Calculated properties

Na4Br3F in Pm-3m, #221 was studied in LDA (remark: doubtful: it includes the strain energy of another functional's geometry), where its energy of mixing from NaF and NaBr in the Fm-3m structure equals 142.3 meV/atom.